At the r2SCAN+rVV10 level, a GaAs(110) slab with 0.7 HBr per nm² adsorbed on its originally bare surface (1.35 nm² supercell) (remark: from a provisional projection) shows a bond-averaged H-As ICOHP for added H atoms with As coordination number 1 of -6.02 eV and an average covalent bond order ICOBI between H and As for newly added H bonded to 1 As of 0.95.